First-principles data

1. abstraction reaction MoO2Cl2 + H → MoO2Cl + HCl in the gas phase: transition-state theory with Eckart tunneling on CCSD(T)//ωB97X-D3(BJ) (remark: not checked against measurements; a lower saddle may exist; its basis overbinds saddles with such heavy atoms, so the barrier is probably too low) log10 of the bimolecular rate constant in cm³/(molecule·s) at 100 °C (high-pressure limit) -12.8, log10 of the bimolecular rate constant in cm³/(molecule·s) at 200 °C (high-pressure limit) -12.3, log10 of the bimolecular rate constant in cm³/(molecule·s) at 300 °C (high-pressure limit) -12.0, log10 of the bimolecular rate constant in cm³/(molecule·s) at 400 °C (high-pressure limit) -11.7
2. Co(CH2CHCH2)(CO)3 + SiH2Cl2 → CoCl(CO)3 + SiH2ClCH2CHCH2 (gas-phase ligand exchange): transition-state theory with Eckart tunneling on ωB97M-V//ωB97X-D3(BJ) (remark: not checked against measurements; needs a change of spin, so may be far slower) log10 of the triplet-channel high-pressure limiting rate coefficient in cm³ molecule⁻¹ s⁻¹ at 100 °C -28.9, log10 of the triplet-channel high-pressure limiting rate coefficient in cm³ molecule⁻¹ s⁻¹ at 200 °C -25.6, log10 of the triplet-channel high-pressure limiting rate coefficient in cm³ molecule⁻¹ s⁻¹ at 300 °C -23.4, log10 of the triplet-channel high-pressure limiting rate coefficient in cm³ molecule⁻¹ s⁻¹ at 400 °C -21.9
3. gas-phase reaction Al(CH3CH(CH3)O)(CH3)2 + SiCl(OSiH3)3 → Al(CH3)2Cl + Si(OSiH3)3(OCH(CH3)2), second reactant: a molecular model of a chloride; surface modeled: silica: transition-state theory with Eckart tunneling on ωB97M-V//ωB97X-D3(BJ) (remark: not checked against measurements; overstated, as the saddle lies below the reactants) log10 of the bimolecular rate constant in cm³/(molecule·s) at 100 °C (high-pressure limit) -15.0, log10 of the bimolecular rate constant in cm³/(molecule·s) at 200 °C (high-pressure limit) -15.7, log10 of the bimolecular rate constant in cm³/(molecule·s) at 300 °C (high-pressure limit) -16.1, log10 of the bimolecular rate constant in cm³/(molecule·s) at 400 °C (high-pressure limit) -16.3
4. SiHCl3 + AlH3 → SiH2Cl2 + AlH2Cl (gas-phase ligand exchange): transition-state theory with Eckart tunneling on r²SCAN-D4//ωB97X-D3(BJ) (remark: not checked against measurements; overstated, as the saddle lies below the reactants) log10 of the bimolecular rate constant in cm³/(molecule·s) at 100 °C (high-pressure limit) -13.4, log10 of the bimolecular rate constant in cm³/(molecule·s) at 200 °C (high-pressure limit) -13.4, log10 of the bimolecular rate constant in cm³/(molecule·s) at 300 °C (high-pressure limit) -13.4, log10 of the bimolecular rate constant in cm³/(molecule·s) at 400 °C (high-pressure limit) -13.4
5. gas-phase reaction between MoO2Br2 and HCHO yielding the addition product Mo(HCOO)(OH)Br2: transition-state theory with Eckart tunneling on ωB97M-V//ωB97X-D3(BJ) (remark: not checked against measurements; needs a change of spin, so may be far slower; may be far slower at low pressure) singlet-channel log₁₀[k∞(100 °C)/(cm³ molecule⁻¹ s⁻¹)] -43.9, singlet-channel log₁₀[k∞(200 °C)/(cm³ molecule⁻¹ s⁻¹)] -38.4, singlet-channel log₁₀[k∞(300 °C)/(cm³ molecule⁻¹ s⁻¹)] -34.5, singlet-channel log₁₀[k∞(400 °C)/(cm³ molecule⁻¹ s⁻¹)] -31.7
6. the gas-phase ligand exchange Co(acac)2 + BH3 → CoH(acac) + BH2OC(CH3)(CHC(CH3)(O)), acac: acetylacetonate: transition-state theory with Eckart tunneling on PBE0-D3(BJ)//ωB97X-D3(BJ) (remark: not checked against measurements) log10 of the bimolecular rate constant in cm³/(molecule·s) at 100 °C (high-pressure limit) -14.7, log10 of the bimolecular rate constant in cm³/(molecule·s) at 200 °C (high-pressure limit) -14.5, log10 of the bimolecular rate constant in cm³/(molecule·s) at 300 °C (high-pressure limit) -14.3, log10 of the bimolecular rate constant in cm³/(molecule·s) at 400 °C (high-pressure limit) -14.1
7. NbF5 + HCOOH → Nb(HCOO)F4 + HF (gas-phase protonolysis): transition-state theory with Eckart tunneling on PW6B95-D3(BJ)//ωB97X-D3(BJ) (remark: the same calculation in ωB97M-V missed its lab check on rates; overstated, as the saddle lies below the reactants) log10 of the bimolecular rate constant in cm³/(molecule·s) at 100 °C (high-pressure limit) -15.4, log10 of the bimolecular rate constant in cm³/(molecule·s) at 200 °C (high-pressure limit) -15.2, log10 of the bimolecular rate constant in cm³/(molecule·s) at 300 °C (high-pressure limit) -15.0, log10 of the bimolecular rate constant in cm³/(molecule·s) at 400 °C (high-pressure limit) -14.9
8. homogeneous gas-phase silylation step Zn(C2H5)2 + Si2H6 → Zn(C2H5)(SiH3) + SiH3CH2CH3: transition-state theory with Eckart tunneling on PW6B95-D3(BJ)//ωB97X-D3(BJ) (remark: not checked against measurements) log10 of the bimolecular rate constant in cm³/(molecule·s) at 100 °C (high-pressure limit) -33.2, log10 of the bimolecular rate constant in cm³/(molecule·s) at 200 °C (high-pressure limit) -29.3, log10 of the bimolecular rate constant in cm³/(molecule·s) at 300 °C (high-pressure limit) -26.8, log10 of the bimolecular rate constant in cm³/(molecule·s) at 400 °C (high-pressure limit) -25.0
9. the gas-phase silylation SiCl4 + SiHCl3 → Si2Cl6 + HCl: transition-state theory with Eckart tunneling on PW6B95-D3(BJ)//ωB97X-D3(BJ) (remark: not checked against measurements) log10 of the bimolecular rate constant in cm³/(molecule·s) at 100 °C (high-pressure limit) -53.4, log10 of the bimolecular rate constant in cm³/(molecule·s) at 200 °C (high-pressure limit) -45.2, log10 of the bimolecular rate constant in cm³/(molecule·s) at 300 °C (high-pressure limit) -39.8, log10 of the bimolecular rate constant in cm³/(molecule·s) at 400 °C (high-pressure limit) -36.0
10. gas-phase reaction between MoO2Cl2 and BCl3 yielding the addition product MoO(BCl2O)Cl3: transition-state theory with Eckart tunneling on PW6B95-D3(BJ)//ωB97X-D3(BJ) (remark: not checked against measurements; part of the path wasn't followed, so the barrier may be higher; may be far slower at low pressure) log10 of the bimolecular rate constant in cm³/(molecule·s) at 100 °C (high-pressure limit) -15.8, log10 of the bimolecular rate constant in cm³/(molecule·s) at 200 °C (high-pressure limit) -15.7, log10 of the bimolecular rate constant in cm³/(molecule·s) at 300 °C (high-pressure limit) -15.6, log10 of the bimolecular rate constant in cm³/(molecule·s) at 400 °C (high-pressure limit) -15.5
11. the gas-phase ligand exchange ZrF4 + Si2H6 → ZrHF3 + SiH3SiH2F: transition-state theory with Eckart tunneling on CCSD(T)//ωB97X-D3(BJ) (remark: not checked against measurements; its basis overbinds saddles with such heavy atoms, so the barrier is probably too low) log10 of the bimolecular rate constant in cm³/(molecule·s) at 100 °C (high-pressure limit) -27.4, log10 of the bimolecular rate constant in cm³/(molecule·s) at 200 °C (high-pressure limit) -24.6, log10 of the bimolecular rate constant in cm³/(molecule·s) at 300 °C (high-pressure limit) -22.7, log10 of the bimolecular rate constant in cm³/(molecule·s) at 400 °C (high-pressure limit) -21.4
12. gas-phase activation of H2O by Ir(acac)(CO) to give the oxidative-addition product IrH(acac)(OH)(CO), acac: acetylacetonate: transition-state theory with Eckart tunneling on ωB97M-V//ωB97X-D3(BJ) (remark: this method missed its lab check on rates; overstated, as the saddle lies below the reactants; may be far slower at low pressure) log10 of the bimolecular rate constant in cm³/(molecule·s) at 100 °C (high-pressure limit) -9.3, log10 of the bimolecular rate constant in cm³/(molecule·s) at 200 °C (high-pressure limit) -9.5, log10 of the bimolecular rate constant in cm³/(molecule·s) at 300 °C (high-pressure limit) -10.0, log10 of the bimolecular rate constant in cm³/(molecule·s) at 400 °C (high-pressure limit) -10.4
13. gas-phase reaction C6H5NH2 + Si(OH)3(Si(OH)3) → SiH(OH)3 + Si(OH)3(NHC6H5), second reactant: a molecular model of an oxygen vacancy, which is an Si-Si bond; surface modeled: silica: transition-state theory with Eckart tunneling on r²SCAN-D4//ωB97X-D3(BJ) (remark: not checked against measurements; another path may be far faster) log10 of the bimolecular rate constant in cm³/(molecule·s) at 100 °C (high-pressure limit) -32.4, log10 of the bimolecular rate constant in cm³/(molecule·s) at 200 °C (high-pressure limit) -29.2, log10 of the bimolecular rate constant in cm³/(molecule·s) at 300 °C (high-pressure limit) -27.1, log10 of the bimolecular rate constant in cm³/(molecule·s) at 400 °C (high-pressure limit) -25.6
14. gas-phase reaction CH3CH2SH + Si(NH2)(OSiH3)3 → NH3 + Si(OSiH3)3(SCH2CH3), second reactant: a molecular model of an amino group on oxide; surface modeled: silicon oxynitride: transition-state theory with Eckart tunneling on r²SCAN-D4//ωB97X-D3(BJ) (remark: not checked against measurements) log10 of the bimolecular rate constant in cm³/(molecule·s) at 100 °C (high-pressure limit) -30.9, log10 of the bimolecular rate constant in cm³/(molecule·s) at 200 °C (high-pressure limit) -28.1, log10 of the bimolecular rate constant in cm³/(molecule·s) at 300 °C (high-pressure limit) -26.2, log10 of the bimolecular rate constant in cm³/(molecule·s) at 400 °C (high-pressure limit) -24.8
15. the gas-phase reaction MoH2Cp2 + SiH3OSiOSiH3 → MoH(SiH(OSiH3)2)Cp2, second reactant: a molecular model of a twofold Si, which is a silylene; surface modeled: silica: transition-state theory with Eckart tunneling on PW6B95-D3(BJ)//ωB97X-D3(BJ) (remark: not checked against measurements) log10 of the bimolecular rate constant in cm³/(molecule·s) at 100 °C (high-pressure limit) -15.2, log10 of the bimolecular rate constant in cm³/(molecule·s) at 200 °C (high-pressure limit) -15.3, log10 of the bimolecular rate constant in cm³/(molecule·s) at 300 °C (high-pressure limit) -15.4, log10 of the bimolecular rate constant in cm³/(molecule·s) at 400 °C (high-pressure limit) -15.4
16. bimolecular oxidative-addition reaction between Pt(CH2CHCH2)2(g) and HI(g) producing PtH(CH2CHCH2)2I(g): transition-state theory with Eckart tunneling on r²SCAN-D4//ωB97X-D3(BJ) (remark: the same calculation in ωB97M-V missed its lab check on rates; may be far slower at low pressure) log10 of the bimolecular rate constant in cm³/(molecule·s) at 100 °C (high-pressure limit) -14.5, log10 of the bimolecular rate constant in cm³/(molecule·s) at 200 °C (high-pressure limit) -14.2, log10 of the bimolecular rate constant in cm³/(molecule·s) at 300 °C (high-pressure limit) -14.0, log10 of the bimolecular rate constant in cm³/(molecule·s) at 400 °C (high-pressure limit) -13.9
17. TaCl5 + Al(C2H5)3 → Ta(C2H5)Cl4 + Al(C2H5)2Cl (gas-phase ligand exchange): transition-state theory with Eckart tunneling on PBE0-D3(BJ)//ωB97X-D3(BJ) (remark: not checked against measurements; overstated, as the saddle lies below the reactants) log10 of the bimolecular rate constant in cm³/(molecule·s) at 100 °C (high-pressure limit) -9.6, log10 of the bimolecular rate constant in cm³/(molecule·s) at 200 °C (high-pressure limit) -9.9, log10 of the bimolecular rate constant in cm³/(molecule·s) at 300 °C (high-pressure limit) -10.7, log10 of the bimolecular rate constant in cm³/(molecule·s) at 400 °C (high-pressure limit) -11.4
18. gas-phase reaction Al(CH3CH(CH3)O)(CH3)2 + Si(OH)2(OSiH3)2 → Al(OSi(OH)(OSiH3)2)(CH3CH(CH3)O)(CH3) + CH4, second reactant: a molecular model of a geminal silanol; surface modeled: silica: transition-state theory with Eckart tunneling on PBE0-D3(BJ)//ωB97X-D3(BJ) (remark: not checked against measurements; overstated, as the saddle lies below the reactants) log10 of the bimolecular rate constant in cm³/(molecule·s) at 100 °C (high-pressure limit) -11.9, log10 of the bimolecular rate constant in cm³/(molecule·s) at 200 °C (high-pressure limit) -13.3, log10 of the bimolecular rate constant in cm³/(molecule·s) at 300 °C (high-pressure limit) -14.1, log10 of the bimolecular rate constant in cm³/(molecule·s) at 400 °C (high-pressure limit) -14.7
19. SiCl4 + AlH(CH3)2 → SiHCl3 + Al(CH3)2Cl (gas-phase ligand exchange): transition-state theory with Eckart tunneling on PBE0-D3(BJ)//ωB97X-D3(BJ) (remark: not checked against measurements; overstated, as the saddle lies below the reactants) log10 of the bimolecular rate constant in cm³/(molecule·s) at 100 °C (high-pressure limit) -13.9, log10 of the bimolecular rate constant in cm³/(molecule·s) at 200 °C (high-pressure limit) -14.1, log10 of the bimolecular rate constant in cm³/(molecule·s) at 300 °C (high-pressure limit) -14.2, log10 of the bimolecular rate constant in cm³/(molecule·s) at 400 °C (high-pressure limit) -14.2
20. the gas-phase reaction Ru(C2H5)Cp(CO)2 + cyclo[OSiH2OSiH2OSiH2] → Ru(OSiH2OSiH2OSiH2CH2CH3)Cp(CO)2, second reactant: a molecular model of a siloxane ring of three Si; surface modeled: silica: transition-state theory with Eckart tunneling on PBE0-D3(BJ)//ωB97X-D3(BJ) (remark: not checked against measurements; part of the path wasn't followed, so the barrier may be higher) log10 of the bimolecular rate constant in cm³/(molecule·s) at 100 °C (high-pressure limit) -49.8, log10 of the bimolecular rate constant in cm³/(molecule·s) at 200 °C (high-pressure limit) -42.6, log10 of the bimolecular rate constant in cm³/(molecule·s) at 300 °C (high-pressure limit) -37.9, log10 of the bimolecular rate constant in cm³/(molecule·s) at 400 °C (high-pressure limit) -34.5
21. the gas-phase oxidative addition Ru(dmbd)(CO)2 + Si2H6 → Ru(SiH3)2(dmbd)(CO)2, dmbd: 2,3-dimethylbutadiene: transition-state theory with Eckart tunneling on ωB97M-V//ωB97X-D3(BJ) (remark: this method missed its lab check on rates; overstated, as the saddle lies below the reactants; may be far slower at low pressure; another path may be far faster) log10 of the bimolecular rate constant in cm³/(molecule·s) at 100 °C (high-pressure limit) -12.5, log10 of the bimolecular rate constant in cm³/(molecule·s) at 200 °C (high-pressure limit) -13.1, log10 of the bimolecular rate constant in cm³/(molecule·s) at 300 °C (high-pressure limit) -13.5, log10 of the bimolecular rate constant in cm³/(molecule·s) at 400 °C (high-pressure limit) -13.7
22. WCl4 + CH3Cl abstraction channel of the gas-phase WCl5 + CH3 reaction: transition-state theory with Eckart tunneling on PBE0-D3(BJ)//ωB97X-D3(BJ) (remark: not checked against measurements; strong spin-orbit coupling is left out) log10 of the bimolecular rate constant in cm³/(molecule·s) at 100 °C (high-pressure limit) -11.9, log10 of the bimolecular rate constant in cm³/(molecule·s) at 200 °C (high-pressure limit) -11.9, log10 of the bimolecular rate constant in cm³/(molecule·s) at 300 °C (high-pressure limit) -11.9, log10 of the bimolecular rate constant in cm³/(molecule·s) at 400 °C (high-pressure limit) -11.9
23. homogeneous gas-phase silylation step ZnCl2 + SiH2Cl2 → Zn(SiHCl2)Cl + HCl: transition-state theory with Eckart tunneling on PBE0-D3(BJ)//ωB97X-D3(BJ) (remark: not checked against measurements) log10 of the bimolecular rate constant in cm³/(molecule·s) at 100 °C (high-pressure limit) -33.4, log10 of the bimolecular rate constant in cm³/(molecule·s) at 200 °C (high-pressure limit) -29.1, log10 of the bimolecular rate constant in cm³/(molecule·s) at 300 °C (high-pressure limit) -26.3, log10 of the bimolecular rate constant in cm³/(molecule·s) at 400 °C (high-pressure limit) -24.2
24. PtF6 + AlCl3 → PtClF5 + AlCl2F (gas-phase ligand exchange): transition-state theory with Eckart tunneling on PW6B95-D3(BJ)//ωB97X-D3(BJ) (remark: not checked against measurements; in ωB97M-V at 300 °C it's limited by collisions, so only an upper bound; overstated, as the saddle lies below the reactants; the pair may be trapped as a complex; strong spin-orbit coupling is left out) log10 of the bimolecular rate constant in cm³/(molecule·s) at 100 °C (high-pressure limit) -9.6, log10 of the bimolecular rate constant in cm³/(molecule·s) at 200 °C (high-pressure limit) -9.6, log10 of the bimolecular rate constant in cm³/(molecule·s) at 300 °C (high-pressure limit) -9.5, log10 of the bimolecular rate constant in cm³/(molecule·s) at 400 °C (high-pressure limit) -9.5
25. BCl3 + Al(CH3)3 → BCl2CH3 + Al(CH3)2Cl (gas-phase ligand exchange): transition-state theory with Eckart tunneling on ωB97M-V//ωB97X-D3(BJ) (remark: not checked against measurements; overstated, as the saddle lies below the reactants) log10 of the bimolecular rate constant in cm³/(molecule·s) at 100 °C (high-pressure limit) -15.3, log10 of the bimolecular rate constant in cm³/(molecule·s) at 200 °C (high-pressure limit) -15.1, log10 of the bimolecular rate constant in cm³/(molecule·s) at 300 °C (high-pressure limit) -14.9, log10 of the bimolecular rate constant in cm³/(molecule·s) at 400 °C (high-pressure limit) -14.8
26. abstraction reaction SiHF3 + H → SiF3 + H2 in the gas phase: transition-state theory with Eckart tunneling on CCSD(T)//ωB97X-D3(BJ) (remark: this method's rates of abstraction were about tenfold off measurements) log10 of the bimolecular rate constant in cm³/(molecule·s) at 100 °C (high-pressure limit) -15.3, log10 of the bimolecular rate constant in cm³/(molecule·s) at 200 °C (high-pressure limit) -14.3, log10 of the bimolecular rate constant in cm³/(molecule·s) at 300 °C (high-pressure limit) -13.6, log10 of the bimolecular rate constant in cm³/(molecule·s) at 400 °C (high-pressure limit) -13.0
27. gas-phase reaction between WO2Cl2 and N2H4 yielding the addition product WO(NH2NH)(OH)Cl2: transition-state theory with Eckart tunneling on PBE0-D3(BJ)//ωB97X-D3(BJ) (remark: not checked against measurements; may be far slower at low pressure) log10 of the bimolecular rate constant in cm³/(molecule·s) at 100 °C (high-pressure limit) -19.0, log10 of the bimolecular rate constant in cm³/(molecule·s) at 200 °C (high-pressure limit) -18.3, log10 of the bimolecular rate constant in cm³/(molecule·s) at 300 °C (high-pressure limit) -17.7, log10 of the bimolecular rate constant in cm³/(molecule·s) at 400 °C (high-pressure limit) -17.3
28. abstraction reaction GeCl4 + H → GeCl3 + HCl in the gas phase: transition-state theory with Eckart tunneling on PBE0-D3(BJ)//ωB97X-D3(BJ) log10 of the bimolecular rate constant in cm³/(molecule·s) at 100 °C (high-pressure limit) -13.5, log10 of the bimolecular rate constant in cm³/(molecule·s) at 200 °C (high-pressure limit) -12.8, log10 of the bimolecular rate constant in cm³/(molecule·s) at 300 °C (high-pressure limit) -12.3, log10 of the bimolecular rate constant in cm³/(molecule·s) at 400 °C (high-pressure limit) -11.9
29. gas-phase reaction Si(CH3)3(NHSi(CH3)3) + SiH3NHSiH3 → Si(CH3)3(N(SiH3)2) + Si(CH3)3(NH2), second reactant: a molecular model of an imide bridge; surface modeled: silicon nitride: transition-state theory with Eckart tunneling on ωB97M-V//ωB97X-D3(BJ) (remark: not checked against measurements) log10 of the bimolecular rate constant in cm³/(molecule·s) at 100 °C (high-pressure limit) -36.8, log10 of the bimolecular rate constant in cm³/(molecule·s) at 200 °C (high-pressure limit) -32.7, log10 of the bimolecular rate constant in cm³/(molecule·s) at 300 °C (high-pressure limit) -30.0, log10 of the bimolecular rate constant in cm³/(molecule·s) at 400 °C (high-pressure limit) -28.0
30. the gas-phase silylation GaF3 + SiH4 → Ga(SiH3)F2 + HF: transition-state theory with Eckart tunneling on PBE0-D3(BJ)//ωB97X-D3(BJ) (remark: not checked against measurements) log10 of the bimolecular rate constant in cm³/(molecule·s) at 100 °C (high-pressure limit) -25.3, log10 of the bimolecular rate constant in cm³/(molecule·s) at 200 °C (high-pressure limit) -22.6, log10 of the bimolecular rate constant in cm³/(molecule·s) at 300 °C (high-pressure limit) -20.7, log10 of the bimolecular rate constant in cm³/(molecule·s) at 400 °C (high-pressure limit) -19.4
31. the gas-phase ligand exchange SiH(CH3)3 + Si2H6 → SiH2(CH3)2 + CH3SiH2SiH3: transition-state theory with Eckart tunneling on PBE0-D3(BJ)//ωB97X-D3(BJ) (remark: not checked against measurements) log10 of the bimolecular rate constant in cm³/(molecule·s) at 100 °C (high-pressure limit) -53.3, log10 of the bimolecular rate constant in cm³/(molecule·s) at 200 °C (high-pressure limit) -45.2, log10 of the bimolecular rate constant in cm³/(molecule·s) at 300 °C (high-pressure limit) -39.9, log10 of the bimolecular rate constant in cm³/(molecule·s) at 400 °C (high-pressure limit) -36.1
32. gas-phase reaction Al(CH3CH(CH3)O)(CH3)2 + cyclo[CH2SiH2CH2SiH2] → Al(CH2SiH2CH2SiH2CH3)(CH3CH(CH3)O)(CH3), second reactant: a molecular model of a carbosilane ring of two Si; surface modeled: a low-k organosilicate: transition-state theory with Eckart tunneling on ωB97M-V//ωB97X-D3(BJ) (remark: not checked against measurements; another of the model's groups binds in the highest saddle, which may lie too low) log10 of the bimolecular rate constant in cm³/(molecule·s) at 100 °C (high-pressure limit) -30.2, log10 of the bimolecular rate constant in cm³/(molecule·s) at 200 °C (high-pressure limit) -27.3, log10 of the bimolecular rate constant in cm³/(molecule·s) at 300 °C (high-pressure limit) -25.4, log10 of the bimolecular rate constant in cm³/(molecule·s) at 400 °C (high-pressure limit) -24.0